First-principles data

At the ωB97M-V/SMD//B3LYP-D4 with no outer waters level, the [Ta(C4H4O6)(OH)3(H2O)] species in an aqueous medium (distorted octahedral, singlet, ligand bound by 1 alcohol O and 1 carboxyl O, protonated at alcohol O and carboxyl O; ligand, in any protonation state: L-tartrate) shows a Wiberg bond order from Ta to the ligand's alcohol O of 0.82, a Ta-O(carboxyl) bond order (Wiberg) of 0.47, a lowest Ta–OH Wiberg bond index of 0.93, a highest WBI among the Ta–OH bonds of 0.97 and a Ta–OH₂ bond order (Wiberg) of 0.30. According to ωB97M-V/SMD//B3LYP-D4 with no outer waters, the [Ta(C3H6NO3)(OH)4] species in an aqueous medium (octahedral, singlet, ligand bound by 1 alcohol O and 1 carboxyl O, protonated at amine N; ligand, in any protonation state: L-serinate) has a Wiberg bond order from Ta to the ligand's alcohol O of 0.84, a Ta-O(carboxyl) bond order (Wiberg) of 0.39, a lowest Ta–OH Wiberg bond index of 0.62 and a highest WBI among the Ta–OH bonds of 0.88.